Crystal & Symmetry & System & Functional & Remark & Result \\
\hline
junction between β-Al$_{0.25}$In$_{0.5}$Ga$_{1.25}$O$_3$ and β-Al$_{0.25}$In$_{0.25}$Ga$_{1.5}$O$_3$ on β-Al$_{0.25}$In$_{0.5}$Ga$_{1.25}$O$_3$(010) & - & - & a dielectric-dependent hybrid + SOC & - & conduction band discontinuity ΔE$_c$ (positive if higher in β-Al$_{0.25}$In$_{0.25}$Ga$_{1.5}$O$_3$) 0.186 eV; calculated bandgap of β-Al$_{0.25}$In$_{0.5}$Ga$_{1.25}$O$_3$ 4.54 eV; calculated bandgap of β-Al$_{0.25}$In$_{0.25}$Ga$_{1.5}$O$_3$ 4.81 eV \\
P6/mmm HfB2(0001) on F-43m ErAuSn(110) & - & - & r2SCAN+rVV10 with HSE06 band edges & this method failed a lab check: a barrier's change between two metals on one substrate; 4f levels left out & Schottky barrier to the conduction band 0.0693 eV; Schottky barrier to the valence band -0.0425 eV \\
TaN(10$\bar{1}$0) (P$\bar{6}$m2)/monoclinic SrGa$_4$O$_7$(100) interface & - & - & r2SCAN+rVV10 & this method failed a lab check: work of separation & work of separation W$_{sep}$ 2.06 J m⁻² \\
R-3m CsICl2(11-20) on R-3m Sb2Te3(0001) & - & - & r2SCAN+rVV10 & - & work of separation W$_{sep}$ 0.227 J m⁻²; minimum distance across the interface d$_{min}$ 3.88 Å; interfacial dipole 0.0292 eV \\
Ta(110)/Al$_2$O$_3$(01$\bar{1}$2) (corundum structure) & - & - & r2SCAN+rVV10 with HSE06 band edges & - & Schottky barrier to the conduction band 3.57 eV \\
wolframite-type InNbO$_4$(010)/tetragonal MnF$_2$(100) interface & - & - & r2SCAN+rVV10 & - & work of separation W$_{sep}$ 0.752 J m⁻²; minimum distance across the interface d$_{min}$ 2.12 Å; interfacial dipole -0.601 eV \\
monolayer PtTe2 on AuIn2(111) & - & - & r2SCAN+rVV10 & - & unrelaxed work of separation W$_{sep}$ 0.612 J m⁻²; equilibrium interlayer distance d$_{eq}$ 2.69 Å; WF of the contact 4.19 eV; vacuum level with the sheet relative to that without it 0.312 eV \\
Fm-3m Al(111) on R-3m RbHoO2(10-14) & - & - & r2SCAN+rVV10 & this method failed a lab check: work of separation & work of separation W$_{sep}$ 0.863 J m⁻² \\
cubic GaP(110) deposited on tetragonal RbAgO(110), coincidence cell 2 & - & - & r2SCAN+rVV10 with HSE06 band edges & - & valence band discontinuity ΔE$_v$ (positive if higher in GaP) -0.0403 eV; conduction band discontinuity ΔE$_c$ (positive if higher in GaP) -0.709 eV \\
Sc5In2Si & I4/mcm & - & DFT (r2SCAN) & the crystal is unstable & energy liberated by reaction with solid Al 0.72 eV per Al atom \\
tetragonal BaTiO$_3$(100)/sulvanite-type Cu$_3$TaTe$_4$(110) interface, coincidence cell 2 & - & - & r2SCAN+rVV10 & - & work of separation W$_{sep}$ 0.555 J m⁻²; minimum distance across the interface d$_{min}$ 1.92 Å; interfacial dipole -0.339 eV \\
orthorhombic InGaN$_2$(010) [wurtzite (10-10)] deposited on orthorhombic Ca$_2$SnO$_4$(010) & - & - & r2SCAN+rVV10 with HSE06 band edges & - & valence band discontinuity ΔE$_v$ (positive if higher in InGaN$_2$) 2.27 eV; conduction band discontinuity ΔE$_c$ (positive if higher in InGaN$_2$) -0.609 eV \\
WFeB & Pnma, #62 & (101) surface plane & DFT (r2SCAN) & - & surface energy 3.2 J m⁻² \\
orthorhombic KO(010)/tetragonal Ca$_4$Sb$_2$O(001) interface & - & - & r2SCAN+rVV10 & - & work of separation W$_{sep}$ 1.02 J m⁻²; minimum distance across the interface d$_{min}$ 2.24 Å; interfacial dipole -2.45 eV \\
CaHfSi2O7 & C2 & - & DFT (r2SCAN) & - & formation energy per atom -3.4 eV per atom \\
body-centered cubic Na(110)/α-Ti$_3$AlC$_2$(0001) interface & - & - & r2SCAN+rVV10 & - & work of separation W$_{sep}$ 1.35 J m⁻²; minimum distance across the interface d$_{min}$ 3.13 Å; ΔΦ (Na relative to Ti$_3$AlC$_2$) -1.94 eV \\